[HSE06 hybrid DFT] monoclinic CsRbIn2Br4 (space group C2) (remark: doubtful: it relaxed to a cell whose proportions differ from the given one's by over 8%): energy of mixing from CsInBr2 and RbInBr2 in the C2/c structure = 3.796 meV/atom